Task: estimate the r²SCAN result for Ni7Mg2P4 (Pmn2_1, #31).
Answer: Drude plasma energy ħΩ_p 2.36 eV, root mean square (RMS) electron velocity on the Fermi surface 2.30 ×10⁵ m/s, interconnect figure of merit ρλ 22.0 ×10⁻¹⁶ Ω m², minimum plasma frequency 1.83 eV, largest intraband plasma frequency 2.96 eV and resistivity–mean free path product along the best axis 14.4 ×10⁻¹⁶ Ω m²

Task: estimate the r²SCAN result for RhSrGe2 (Cmcm, #63).
Answer: Drude plasma energy ħΩ_p 4.51 eV, root mean square (RMS) electron velocity on the Fermi surface 5.99 ×10⁵ m/s, interconnect figure of merit ρλ 15.2 ×10⁻¹⁶ Ω m², minimum plasma frequency 3.21 eV, largest intraband plasma frequency 5.61 eV and resistivity–mean free path product along the best axis 9.92 ×10⁻¹⁶ Ω m²

Q: What does r²SCAN give for Sn2PdIrCa (P4/nmm, #129)?
A: The Drude plasma energy ħΩ_p is 4.33 eV, the root mean square (RMS) electron velocity on the Fermi surface is 5.59 ×10⁵ m/s, the interconnect figure of merit ρλ is 15.6 ×10⁻¹⁶ Ω m², the minimum plasma frequency is 3.11 eV, the largest intraband plasma frequency is 4.82 eV and the resistivity–mean free path product along the best axis is 12.6 ×10⁻¹⁶ Ω m².

Q: What does r²SCAN give for In3Rh4Hf (I4/mmm, #139)?
A: The Drude plasma energy ħΩ_p is 4.17 eV, the root mean square (RMS) electron velocity on the Fermi surface is 5.51 ×10⁵ m/s, the interconnect figure of merit ρλ is 16.3 ×10⁻¹⁶ Ω m², the minimum plasma frequency is 3.38 eV, the largest intraband plasma frequency is 5.42 eV and the resistivity–mean free path product along the best axis is 8.94 ×10⁻¹⁶ Ω m².

Q: What does r²SCAN give for FeMn3N4 (I-42m, #121)?
A: The Drude plasma energy ħΩ_p is 1.68 eV, the root mean square (RMS) electron velocity on the Fermi surface is 2.52 ×10⁵ m/s, the interconnect figure of merit ρλ is 47.7 ×10⁻¹⁶ Ω m², the minimum plasma frequency is 1.34 eV, the largest intraband plasma frequency is 1.83 eV and the resistivity–mean free path product along the best axis is 42.6 ×10⁻¹⁶ Ω m².

Task: estimate the r²SCAN result for AuLuSi (P-6m2, #187).
Answer: Drude plasma energy ħΩ_p 2.08 eV, root mean square (RMS) electron velocity on the Fermi surface 4.94 ×10⁵ m/s, interconnect figure of merit ρλ 71.8 ×10⁻¹⁶ Ω m², minimum plasma frequency 1.65 eV, largest intraband plasma frequency 2.26 eV and resistivity–mean free path product along the best axis 68.4 ×10⁻¹⁶ Ω m²

Q: What does r²SCAN give for LaZn (Pnma)?
A: The Drude plasma energy ħΩ_p is 3.02 eV, the root mean square (RMS) electron velocity on the Fermi surface is 3.86 ×10⁵ m/s, the interconnect figure of merit ρλ is 22.4 ×10⁻¹⁶ Ω m², the minimum plasma frequency is 2.97 eV, the largest intraband plasma frequency is 3.04 eV and the resistivity–mean free path product along the best axis is 21.8 ×10⁻¹⁶ Ω m².

Q: What does r²SCAN give for SnNi6Se2 (I4mm, #107)?
A: The Drude plasma energy ħΩ_p is 2.34 eV, the root mean square (RMS) electron velocity on the Fermi surface is 2.43 ×10⁵ m/s, the interconnect figure of merit ρλ is 24.1 ×10⁻¹⁶ Ω m², the minimum plasma frequency is 1.19 eV, the largest intraband plasma frequency is 2.74 eV and the resistivity–mean free path product along the best axis is 17.8 ×10⁻¹⁶ Ω m².

Task: estimate the r²SCAN result for HfZr3 (Imm2).
Answer: Drude plasma energy ħΩ_p 3.96 eV, root mean square (RMS) electron velocity on the Fermi surface 4.48 ×10⁵ m/s, interconnect figure of merit ρλ 15.0 ×10⁻¹⁶ Ω m², minimum plasma frequency 3.93 eV, largest intraband plasma frequency 4.00 eV and resistivity–mean free path product along the best axis 13.2 ×10⁻¹⁶ Ω m²

Q: What does r²SCAN give for Ga4Zn3PdLa2 (P-4m2, #115)?
A: The Drude plasma energy ħΩ_p is 4.66 eV, the root mean square (RMS) electron velocity on the Fermi surface is 6.45 ×10⁵ m/s, the interconnect figure of merit ρλ is 15.6 ×10⁻¹⁶ Ω m², the minimum plasma frequency is 4.21 eV, the largest intraband plasma frequency is 4.87 eV and the resistivity–mean free path product along the best axis is 14.1 ×10⁻¹⁶ Ω m².

Q: What does r²SCAN give for Pt3MnY2Si4 (P-4m2, #115)?
A: The Drude plasma energy ħΩ_p is 3.10 eV, the root mean square (RMS) electron velocity on the Fermi surface is 5.00 ×10⁵ m/s, the interconnect figure of merit ρλ is 26.7 ×10⁻¹⁶ Ω m², the minimum plasma frequency is 2.20 eV, the largest intraband plasma frequency is 3.47 eV and the resistivity–mean free path product along the best axis is 21.5 ×10⁻¹⁶ Ω m².

Q: What does r²SCAN give for In2Zn15Sr2 (R-3m, #166)?
A: The Drude plasma energy ħΩ_p is 4.22 eV, the root mean square (RMS) electron velocity on the Fermi surface is 7.47 ×10⁵ m/s, the interconnect figure of merit ρλ is 22.0 ×10⁻¹⁶ Ω m², the minimum plasma frequency is 4.10 eV, the largest intraband plasma frequency is 4.28 eV and the resistivity–mean free path product along the best axis is 21.2 ×10⁻¹⁶ Ω m².

Task: estimate the r²SCAN result for Pt3Pd2Ni3 (C2/m, #12).
Answer: Drude plasma energy ħΩ_p 4.79 eV, root mean square (RMS) electron velocity on the Fermi surface 4.04 ×10⁵ m/s, interconnect figure of merit ρλ 10.7 ×10⁻¹⁶ Ω m², minimum plasma frequency 4.51 eV, largest intraband plasma frequency 5.12 eV and resistivity–mean free path product along the best axis 10.0 ×10⁻¹⁶ Ω m²

Task: estimate the r²SCAN result for Pt6CoMn (C2/m, #12).
Answer: Drude plasma energy ħΩ_p 4.35 eV, root mean square (RMS) electron velocity on the Fermi surface 3.47 ×10⁵ m/s, interconnect figure of merit ρλ 10.8 ×10⁻¹⁶ Ω m², minimum plasma frequency 4.18 eV, largest intraband plasma frequency 4.51 eV and resistivity–mean free path product along the best axis 10.3 ×10⁻¹⁶ Ω m²

Task: estimate the r²SCAN result for ZnRh6Ti5 (Immm, #71).
Answer: Drude plasma energy ħΩ_p 4.09 eV, root mean square (RMS) electron velocity on the Fermi surface 3.46 ×10⁵ m/s, interconnect figure of merit ρλ 10.9 ×10⁻¹⁶ Ω m², minimum plasma frequency 2.70 eV, largest intraband plasma frequency 5.92 eV and resistivity–mean free path product along the best axis 5.07 ×10⁻¹⁶ Ω m²

Q: What does r²SCAN give for Pd6HfY (P4/mmm, #123)?
A: The Drude plasma energy ħΩ_p is 4.02 eV, the root mean square (RMS) electron velocity on the Fermi surface is 7.12 ×10⁵ m/s, the interconnect figure of merit ρλ is 23.6 ×10⁻¹⁶ Ω m², the minimum plasma frequency is 4.01 eV, the largest intraband plasma frequency is 4.03 eV and the resistivity–mean free path product along the best axis is 22.5 ×10⁻¹⁶ Ω m².

Q: What does r²SCAN give for ZnCuY2 (P4/mmm, #123)?
A: The Drude plasma energy ħΩ_p is 4.13 eV, the root mean square (RMS) electron velocity on the Fermi surface is 4.83 ×10⁵ m/s, the interconnect figure of merit ρλ is 14.5 ×10⁻¹⁶ Ω m², the minimum plasma frequency is 3.94 eV, the largest intraband plasma frequency is 4.47 eV and the resistivity–mean free path product along the best axis is 12.1 ×10⁻¹⁶ Ω m².

Q: What does r²SCAN give for Zr3ZnAl3Ge2 (P-62m)?
A: The Drude plasma energy ħΩ_p is 2.69 eV, the root mean square (RMS) electron velocity on the Fermi surface is 2.95 ×10⁵ m/s, the interconnect figure of merit ρλ is 21.9 ×10⁻¹⁶ Ω m², the minimum plasma frequency is 2.13 eV, the largest intraband plasma frequency is 2.92 eV and the resistivity–mean free path product along the best axis is 18.9 ×10⁻¹⁶ Ω m².

Task: estimate the r²SCAN result for La2Rh2CuGe3 (Amm2).
Answer: Drude plasma energy ħΩ_p 3.26 eV, root mean square (RMS) electron velocity on the Fermi surface 3.63 ×10⁵ m/s, interconnect figure of merit ρλ 20.4 ×10⁻¹⁶ Ω m², minimum plasma frequency 2.48 eV, largest intraband plasma frequency 4.08 eV and resistivity–mean free path product along the best axis 16.4 ×10⁻¹⁶ Ω m²

Q: What does r²SCAN give for PdIr3Si4 (Pm, #6)?
A: The Drude plasma energy ħΩ_p is 3.59 eV, the root mean square (RMS) electron velocity on the Fermi surface is 6.01 ×10⁵ m/s, the interconnect figure of merit ρλ is 24.9 ×10⁻¹⁶ Ω m², the minimum plasma frequency is 1.77 eV, the largest intraband plasma frequency is 5.52 eV and the resistivity–mean free path product along the best axis is 11.5 ×10⁻¹⁶ Ω m².

Q: What does r²SCAN+rVV10 give for Ta2MnSe6 (C2/m, #12)?
A: The Drude plasma energy ħΩ_p is 2.70 eV, the root mean square (RMS) electron velocity on the Fermi surface is 3.91 ×10⁵ m/s, the interconnect figure of merit ρλ is 28.7 ×10⁻¹⁶ Ω m², the minimum plasma frequency is 1.07 eV, the largest intraband plasma frequency is 3.46 eV and the resistivity–mean free path product along the best axis is 19.3 ×10⁻¹⁶ Ω m².

Task: estimate the r²SCAN result for In6Mg5 (P-1, #2).
Answer: Drude plasma energy ħΩ_p 7.59 eV, root mean square (RMS) electron velocity on the Fermi surface 12.0 ×10⁵ m/s, interconnect figure of merit ρλ 10.9 ×10⁻¹⁶ Ω m², minimum plasma frequency 6.97 eV, largest intraband plasma frequency 8.05 eV and resistivity–mean free path product along the best axis 9.98 ×10⁻¹⁶ Ω m²

Task: estimate the r²SCAN result for Ba2Cu5Ga4 (Fmmm).
Answer: Drude plasma energy ħΩ_p 4.12 eV, root mean square (RMS) electron velocity on the Fermi surface 5.58 ×10⁵ m/s, interconnect figure of merit ρλ 17.2 ×10⁻¹⁶ Ω m², minimum plasma frequency 3.19 eV, largest intraband plasma frequency 5.05 eV and resistivity–mean free path product along the best axis 12.1 ×10⁻¹⁶ Ω m²

Q: What does r²SCAN give for Ga2Mo2Y (I4/mmm, #139)?
A: The Drude plasma energy ħΩ_p is 4.44 eV, the root mean square (RMS) electron velocity on the Fermi surface is 6.99 ×10⁵ m/s, the interconnect figure of merit ρλ is 18.7 ×10⁻¹⁶ Ω m², the minimum plasma frequency is 2.97 eV, the largest intraband plasma frequency is 5.01 eV and the resistivity–mean free path product along the best axis is 15.2 ×10⁻¹⁶ Ω m².

Task: estimate the r²SCAN result for Y2Ca (Cmcm, #63).
Answer: Drude plasma energy ħΩ_p 2.05 eV, root mean square (RMS) electron velocity on the Fermi surface 2.86 ×10⁵ m/s, interconnect figure of merit ρλ 36.1 ×10⁻¹⁶ Ω m², minimum plasma frequency 1.33 eV, largest intraband plasma frequency 2.84 eV and resistivity–mean free path product along the best axis 20.2 ×10⁻¹⁶ Ω m²

Task: estimate the r²SCAN result for YMn6As4 (P-6m2).
Answer: Drude plasma energy ħΩ_p 2.01 eV, root mean square (RMS) electron velocity on the Fermi surface 2.55 ×10⁵ m/s, interconnect figure of merit ρλ 33.2 ×10⁻¹⁶ Ω m², minimum plasma frequency 1.66 eV, largest intraband plasma frequency 2.57 eV and resistivity–mean free path product along the best axis 21.1 ×10⁻¹⁶ Ω m²

Q: What does r²SCAN give for AlPt4Mg2Si3 (P-4m2, #115)?
A: The Drude plasma energy ħΩ_p is 4.70 eV, the root mean square (RMS) electron velocity on the Fermi surface is 5.55 ×10⁵ m/s, the interconnect figure of merit ρλ is 13.4 ×10⁻¹⁶ Ω m², the minimum plasma frequency is 4.34 eV, the largest intraband plasma frequency is 4.86 eV and the resistivity–mean free path product along the best axis is 12.6 ×10⁻¹⁶ Ω m².

Q: What does r²SCAN give for Nb3AsS3 (P63/m)?
A: The Drude plasma energy ħΩ_p is 2.12 eV, the root mean square (RMS) electron velocity on the Fermi surface is 3.55 ×10⁵ m/s, the interconnect figure of merit ρλ is 40.7 ×10⁻¹⁶ Ω m², the minimum plasma frequency is 1.33 eV, the largest intraband plasma frequency is 3.15 eV and the resistivity–mean free path product along the best axis is 18.8 ×10⁻¹⁶ Ω m².

Task: estimate the r²SCAN result for LaNi2GeAs (P4/nmm).
Answer: Drude plasma energy ħΩ_p 4.36 eV, root mean square (RMS) electron velocity on the Fermi surface 5.08 ×10⁵ m/s, interconnect figure of merit ρλ 13.7 ×10⁻¹⁶ Ω m², minimum plasma frequency 3.62 eV, largest intraband plasma frequency 4.68 eV and resistivity–mean free path product along the best axis 11.6 ×10⁻¹⁶ Ω m²

Q: What does r²SCAN give for In4Ni8Ca3 (P6_3mc, #186)?
A: The Drude plasma energy ħΩ_p is 2.29 eV, the root mean square (RMS) electron velocity on the Fermi surface is 2.29 ×10⁵ m/s, the interconnect figure of merit ρλ is 24.1 ×10⁻¹⁶ Ω m², the minimum plasma frequency is 1.77 eV, the largest intraband plasma frequency is 3.07 eV and the resistivity–mean free path product along the best axis is 14.5 ×10⁻¹⁶ Ω m².

Task: estimate the r²SCAN result for Sr2Au3Ga5 (Ibam).
Answer: Drude plasma energy ħΩ_p 4.30 eV, root mean square (RMS) electron velocity on the Fermi surface 6.18 ×10⁵ m/s, interconnect figure of merit ρλ 17.6 ×10⁻¹⁶ Ω m², minimum plasma frequency 4.09 eV, largest intraband plasma frequency 4.53 eV and resistivity–mean free path product along the best axis 15.0 ×10⁻¹⁶ Ω m²

Q: What does r²SCAN give for Pd2Ni2Ti3Sb4 (Pm, #6)?
A: The Drude plasma energy ħΩ_p is 0.94 eV, the root mean square (RMS) electron velocity on the Fermi surface is 1.70 ×10⁵ m/s, the interconnect figure of merit ρλ is 104 ×10⁻¹⁶ Ω m², the minimum plasma frequency is 0.58 eV, the largest intraband plasma frequency is 1.24 eV and the resistivity–mean free path product along the best axis is 65.6 ×10⁻¹⁶ Ω m².